Ta4GaSiN2 (space group P-6m2) | r2SCAN | formation enthalpy: -0.66 eV/atom
Sc4Pt3 (space group R-3m) | PBEsol | formation enthalpy: -1.09 eV/atom
Sc3Cu2Zn3 (space group P-62m) | TM (remark: doubtful: it includes the strain energy of another functional's geometry) | formation enthalpy: -0.22 eV/atom
LaKO2 (space group P63/mmc, no. 194) | LDA (remark: doubtful: it includes the strain energy of another functional's geometry) | formation enthalpy: -2.95 eV/atom
SnAl2SrO6 (space group R-3, no. 148) | r2SCAN+D3(BJ) | formation enthalpy: -2.86 eV/atom
SrRuRhAs2 (space group I-4m2) | r2SCAN | formation enthalpy: -0.87 eV/atom
TaNb2N3 (space group Amm2) | PET-OMAD-S (machine-learned potential) | formation enthalpy: -1.36 eV/atom
Zn4CdSSe4 (space group I-4m2, no. 119) | LDA (remark: doubtful: it includes the strain energy of another functional's geometry) | formation enthalpy: -0.65 eV/atom
BiLi2SbSe4 (space group P2/m, no. 10) | PBEsol+D3(BJ) (remark: doubtful: it includes the strain energy of another functional's geometry) | formation enthalpy: -0.68 eV/atom
YRbSeTe (space group R3m, no. 160) | PBEsol | formation enthalpy: -1.56 eV/atom
Zn4PbS4Te (space group R3m, no. 160) | PET-MAD-S 1.6 (machine-learned potential) | formation enthalpy: -0.75 eV/atom
LaRhP (space group I41md) | PBEsol | formation enthalpy: -1.29 eV/atom
SbNS (space group P21/c, no. 14) | LDA (remark: doubtful: it includes the strain energy of another functional's geometry) | formation enthalpy: -0.08 eV/atom
Ti2Zr4B3C (space group C2) | WC | formation enthalpy: -0.48 eV/atom
Ni10PtFe (space group C2/m, no. 12) | PBEsol | formation enthalpy: -0.04 eV/atom
Sr2Y2CuAgSe6 (space group Amm2) | r2SCAN | formation enthalpy: -1.78 eV/atom
LuLiC2O6 (space group R-3, no. 148) | OFR2 | formation enthalpy: -2.13 eV/atom
SOI2 (space group P21/m) | PBEsol+D3 | formation enthalpy: -0.61 eV/atom
Al4PAs2Sb (space group R3m, no. 160) | PET-OMAD-S (machine-learned potential) | formation enthalpy: -0.35 eV/atom
Zr6Si2P (space group P-62m) | HSE06 | formation enthalpy: -0.98 eV/atom
ordered W0.5Mo0.5Pt (space group I4/mmm, no. 139) | LAK | formation enthalpy: -0.19 eV/atom
HfZnNi (space group I4mm) | r2SCAN | formation enthalpy: -0.27 eV/atom
Zn3PtBa (space group I4mm, no. 107) | PET-OMAD-S (machine-learned potential) | formation enthalpy: -0.38 eV/atom
InGaV2O8 (space group C2/m) | r2SCAN+D3(BJ)-ATM | formation enthalpy: -2.32 eV/atom